[DFT-r2SCAN] Ti₃GeO (Cmcm, no. 63): a-axis resistivity at 300 K = 41 μΩ·cm, b-axis resistivity at 300 K = 85 μΩ·cm, resistivity parallel to c at 300 K = 37 μΩ·cm
[DFT-r2SCAN] strontium monoaluminate (SrAl₂O₄) (P6₃, no. 173), for T = 600 K: median phonon mean free path for heat conduction = 0.66 nm, median group speed of heat-conducting phonon modes = 1.8 km/s, median lifetime of heat-carrying phonons = 0.42 ps
[r2SCAN+U] ferric antimonate (FeSbO₄) (Cmmm, no. 65): one-dimensional rms displacement of Fe atoms at 0 K = 0.038 angstrom, one-dimensional rms displacement of Sb atoms at 0 K = 0.028 angstrom, one-dimensional rms displacement of O atoms at 0 K = 0.053 angstrom
[DFT-r2SCAN] BaSrMgSi₂O₇ (P2₁, no. 4), for T = 300 K: 100 × F_cubic/F_harmonic at classical thermal displacements = 15, four-phonon share of heat-carrying phonon scattering in per cent = 7, percentage of κ_lat carried by phonon coherences = 16
[r2SCAN+U] Ba₄Mn₃HfO₁₂ (R3̄m, no. 166): total magnetic moment per atom = 0.00 μB per atom
[r2SCAN+U and PBEsol+U] VO2(M2) (C2/m) (remark: has imaginary modes): high-frequency dielectric constant = 10.6, refraction index = 3.25, birefringence magnitude = 0.282, optical reflectivity at photon energies below E_g = 0.280, electronic polarizability volume = 5.39 Å³ per formula unit, highest polar longitudinal optical phonon frequency = 786 cm^-1; vs lab value: VO2 (P21/c): electronic permittivity = 9.7, refractive index = 2.59
[r2SCAN with spin–orbit coupling] MgNi3B2 (P6422), holes (remark: The undoped crystal's own electrons and holes change the coefficient by 10 μV/K or more up to 10²¹ per cm³ at 300 K, up to 10²¹ at 600 K and up to 10²¹ at 900 K, and the second set's often at heavier doping and lower temperature too. Those values hang on the overlap, and on giving electrons and holes the same relaxation time. r2SCAN can close a real gap): Seebeck coefficient at 600 K and a carrier concentration of 1e+18 cm⁻³ = 35 μV/K, Seebeck coefficient at 600 K and a carrier concentration of 1e+19 cm⁻³ = 35 μV/K, Seebeck coefficient at 600 K and a carrier concentration of 1e+20 cm⁻³ = 37 μV/K, Seebeck coefficient at 600 K and a carrier concentration of 1e+21 cm⁻³ = 49 μV/K
[HSE06 with spin–orbit coupling] TlPt2Se3 (P-3m1), electrons: Seebeck coefficient at 600 K and a carrier concentration of 1e+18 cm⁻³ = -654 μV/K, Seebeck coefficient at 600 K and a carrier concentration of 1e+19 cm⁻³ = -457 μV/K, Seebeck coefficient at 600 K and a carrier concentration of 1e+20 cm⁻³ = -264 μV/K, Seebeck coefficient at 600 K and a carrier concentration of 1e+21 cm⁻³ = -101 μV/K
[r2SCAN+U] SrCrSn(PO₄)₃ (R3̄, no. 148) (remark: without LO-TO splitting): highest phonon wavenumber at q = 0 (without LO–TO splitting) = 1211 cm^-1
[DFT-r2SCAN] BaCr₂S₄ (Pmmn, no. 59): Ba phonon band center = 87 cm^-1, Cr phonon band center = 232 cm^-1, S phonon band center = 251 cm^-1
[HSE06 with spin–orbit coupling] CuInSiTe₄ (I4̄, no. 82): undoped conductivity σ along lattice vector a divided by scattering time τ at 900 K = 0.00068 ×10¹⁸ per Ω m s, undoped conductivity σ along lattice vector c divided by scattering time τ at 900 K = 0.00047 ×10¹⁸ per Ω m s
[r2SCAN+rVV10] AlGeSe (R-3m): mean force-constant self-term for Al = 151 N/m, mean force-constant self-term for Ge = 211 N/m, mean force-constant self-term for Se = 119 N/m
[HSE06 with spin–orbit coupling] Ba₂YInTe₅ (Cmc2₁, no. 36), hole transport: maximum S²σ/τ at 300 K = 4.8 ×10¹⁰ W/(m K² s), maximum S²σ/τ at 600 K = 12 ×10¹⁰ W/(m K² s), maximum S²σ/τ at 900 K = 17 ×10¹⁰ W/(m K² s)
[HSE06 with spin–orbit coupling] CaHfGe₂O₇ (C2, no. 5), hole transport: maximum S²σ/τ at 300 K = 11 ×10¹⁰ W/(m K² s), maximum S²σ/τ at 600 K = 17 ×10¹⁰ W/(m K² s), maximum S²σ/τ at 900 K = 18 ×10¹⁰ W/(m K² s)
[r2SCAN+rVV10] Ge₄Te₃Se (R3m, no. 160), for T = 300 K: median phonon mean free path for heat conduction = 8.8 nm, median group speed of heat-conducting phonon modes = 1.5 km/s, median lifetime of heat-carrying phonons = 6.0 ps
[r2SCAN+rVV10] Tl2MnHf2Se6 (C2/m), at 300 K: 50% quantile of the κ_L-weighted phonon frequency distribution = 25 cm^-1, 90% quantile of the κ_L-weighted phonon frequency distribution = 102 cm^-1
[r2SCAN with spin–orbit coupling] SrGaAs (Pnma, no. 62) (remark: The undoped crystal's own electrons and holes change the coefficient by 10 μV/K or more up to 10²⁰ per cm³ at 300 K, up to 10²⁰ at 600 K and up to 10²⁰ at 900 K, and the second set's often at heavier doping and lower temperature too. Those values hang on the overlap, and on giving electrons and holes the same relaxation time. r2SCAN can close a real gap. HSE06 gives these bands no gap): undoped conductivity σ along lattice vector c divided by scattering time τ at 300 K = 10 ×10¹⁸ per Ω m s, undoped conductivity σ along lattice vector c divided by scattering time τ at 600 K = 14 ×10¹⁸ per Ω m s, undoped conductivity σ along lattice vector c divided by scattering time τ at 900 K = 19 ×10¹⁸ per Ω m s
[DFT-r2SCAN] Ba₃Tm₄O₉ (R32, no. 155): mean force-constant self-term for Ba = 91 N/m, mean force-constant self-term for Tm = 283 N/m, mean force-constant self-term for O = 145 N/m
[r2SCAN with spin–orbit coupling] barium tungsten oxide (BaWO₄) (Cmcm, no. 63), n-type carriers: maximum S²σ/τ at 300 K for abs(S) ≥ 100 μV/K = 3.6 ×10¹⁰ W/(m K² s)
[DFT-r2SCAN] NaErP₂S₆ (P1̄, no. 2) (remark: without LO-TO splitting): highest phonon wavenumber at q = 0 (without LO–TO splitting) = 624 cm^-1
[DFT-r2SCAN] Sr₁₁Ir₄O₂₄ (I4₁/a, no. 88): Sr phonon band center = 130 cm^-1, Ir phonon band center = 196 cm^-1, O phonon band center = 391 cm^-1
[DFT-r2SCAN] PbFCl-type calcium hydride chloride: energy above the hull (EAH) = 0.0 meV atom⁻¹, cohesive energy = 3.65 eV atom⁻¹, density = 2.54 g/cm3; vs lab value: density = 2.45 g/cm³ (PbClF type, 298 K)
[DFT-r2SCAN] Pr₃Si₂S₈I (C2/c, no. 15): Pr phonon band center = 101 cm^-1, Si phonon band center = 403 cm^-1, S phonon band center = 249 cm^-1, I phonon band center = 70 cm^-1
[r2SCAN+rVV10] Rb₂LuScS₄ (P3̄m1, no. 164), for T = 300 K: lattice thermal conductivity along the a axis = 5.2 W/(m·K), κ_lat (b axis) = 5.2 W/(m·K), κ_lat (c axis) = 2.3 W/(m·K)